crystal & symmetry & system & functional & remark & result & measured \\
\hline
CoNi4 & Immm & - & DFT-PBEsol & - & N(E) within ~0.2 eV of EF 1.300 states/eV per atom; spin polarization near the Fermi level -75.01 %; modulus of rigidity (Hill average) 116.1 GPa; Hill-averaged Young's modulus 298.8 GPa; largest local spin magnetic moment μ_spin 1.748 Bohr magnetons; Hill-averaged Poisson ratio 0.287 & - \\
W3Ti & No. 129 & - & DFT-PBEsol & - & N(E) within ~0.2 eV of EF 0.968 states/eV per atom & - \\
Nb3Ru4Ag & I4/mmm & - & DFT-HSE06 & - & N(E) within ~0.2 eV of EF 0.171 states/eV per atom & - \\
Mo3AsP2 & P-6m2 & - & r²SCAN+SOC & - & N(E) within ~0.2 eV of EF 0.409 states/eV per atom & - \\
B19 PtTi & - & (001) in-plane biaxial strain of -1% & DFT-r2SCAN & - & N(E) within ~0.2 eV of EF 0.841 states/eV per atom; ⟨vF⟩ 3.824 10⁵ m/s; strain energy Es 4.033 meV atom⁻¹; average of the two in-plane principal stresses (tension taken as positive) -4.261 GPa & - \\
CoMoNbTi & No. 216 & - & PBEsol+SOC & - & N(E) within ~0.2 eV of EF 0.624 states/eV per atom; largest local spin magnetic moment μ_spin 0.319 Bohr magnetons; maximum absolute site-resolved orbital moment m_orb 0.019 Bohr magnetons & - \\
AlAgSr2 & No. 123 & - & MS2 & doubtful & N(E) within ~0.2 eV of EF 0.748 states/eV per atom & - \\
B2 FeCo & - & (110) in-plane biaxial strain of +1.2% & DFT-HSE06 & - & N(E) within ~0.2 eV of EF 0.127 states/eV per atom; spin polarization near the Fermi level 82.51 %; largest local spin magnetic moment μ_spin 3.349 Bohr magnetons; strain energy Es 3.682 meV atom⁻¹; average of the two in-plane principal stresses (tension taken as positive) 4.373 GPa & unstrained FeCo (Pm-3m): ordered moment = 2.9 μB (for Fe) \\
GaLi3 & No. 225 & - & DFT-r2SCAN & - & N(E) within ~0.2 eV of EF 0.375 states/eV per atom; ⟨vF⟩ 8.586 10⁵ m/s & - \\
Ga3CdSc2 & No. 156 & - & PBEsol+SOC & - & N(E) within ~0.2 eV of EF 0.446 states/eV per atom & - \\
antiperovskite ZnNi3C & - & (001) in-plane biaxial strain of +1.6% & DFT (LDA) & - & N(E) within ~0.2 eV of EF 0.932 states/eV per atom; strain energy Es 7.443 meV atom⁻¹; average of the two in-plane principal stresses (tension taken as positive) 7.191 GPa & - \\
In4SbAs5 & No. 44 & using the In4GaAs5 cell parameters & DFT-PBEsol & - & N(E) within ~0.2 eV of EF 0.182 states/eV per atom & - \\